Simulation summary

AlCuNb(110) (space group I4mm), slab thickness = 8.1 Å; DFT-PBEsol; surface energy: 2.03 J/m2
IrSb₂Sc₆(101̄0) (space group P6̄2m), slab thickness = 6.6 Å; DFT-r2SCAN; surface energy: 1.05 J/m2
CrB-type GeY(110) (space group Cmcm), slab thickness = 7.9 Å; PET-OMat-S (machine-learned potential); surface energy: 1.29 J/m2
B₆CrHf₂(101̄0) (space group P6/mmm), slab thickness = 18.4 Å; DFT-PBEsol; surface energy: 3.29 J/m2